HfZrS3Te [P-3m1] by MS0 → mean density of states in a window of roughly ±0.4 eV centred on E_F 0.264 states/eV per atom
MgYLuNi9 [R3m, no. 160] by DFT-PBEsol → mean density of states in a window of roughly ±0.4 eV centred on E_F 1.023 states/eV per atom, degree of spin polarisation around E_F -15.24 %, VRH shear modulus G 70.55 GPa, Young's modulus (Voigt–Reuss–Hill average) 184.0 GPa, elastic constant C11 252.3 GPa, elastic constant C12 116.1 GPa
ScZr2Fe [P4mm, no. 99], neutral Zr-on-Sc antisite defect, 32-atom supercell by HISS → mean density of states in a window of roughly ±0.4 eV centred on E_F 0.547 states/eV per atom
lanthanum orthoferrite (LaFeO3), Ba substitutional on La, 1/8 substitution by optB88-vdW → mean density of states in a window of roughly ±0.4 eV centred on E_F 0.570 states/eV per atom, degree of spin polarisation around E_F -53.31 %, total magnetic moment per cell 28.15 μ_B, largest on-site spin moment 3.121 μ_B
TiWCr2N2 [P4mm, no. 99], S substitutional on N (next to 1 Cr, 1 Ti and 4 W), 1/8 substitution by vdW-DF-cx → mean density of states in a window of roughly ±0.4 eV centred on E_F 0.513 states/eV per atom
ScHfIrPd [F-43m, no. 216] by DFT-HSE06 → mean density of states in a window of roughly ±0.4 eV centred on E_F 0.456 states/eV per atom
SrAg2Si2 [I4/mmm], Y substituting for Sr, 1 in 5 by DFT-r2SCAN → mean density of states in a window of roughly ±0.4 eV centred on E_F 0.283 states/eV per atom
Pt4BiSb3Se4 [Cm] by DFT-PBEsol (remark: doubtful: the average over energy may be far from the value at the Fermi level itself, and can even change the other way) → mean density of states in a window of roughly ±0.4 eV centred on E_F 0.424 states/eV per atom
La2Ni3AlGe4 [P-4m2, no. 115], Ga substitutional on Ge (site 1 of 3), Ga doping level: 25% by DFT-HSE06 → mean density of states in a window of roughly ±0.4 eV centred on E_F 0.339 states/eV per atom
Ba2Sr8Mg [C2/m] by GAM → mean density of states in a window of roughly ±0.4 eV centred on E_F 1.414 states/eV per atom
Au3GaAl2 [P21/m], neutral Au-on-Ga antisite, 24-atom cell by DFT (LDA) → mean density of states in a window of roughly ±0.4 eV centred on E_F 0.285 states/eV per atom
ErPdCu4 [F-43m, no. 216], Ni substitutional on Pd, 1/4 substitution by DFT-HSE06 → mean density of states in a window of roughly ±0.4 eV centred on E_F 0.389 states/eV per atom, degree of spin polarisation around E_F 6.15 %, total magnetic moment per cell 13.5 μ_B, largest on-site spin moment 3.092 μ_B